Simulation summary

formula  space group  case  functional  adsorption energy of whole H2 in r2SCAN [eV]
La$_{3}$Ti$_{4}$O$_{12}$  Im$\bar{3}$, #204  (100) surface  r²SCAN  -0.11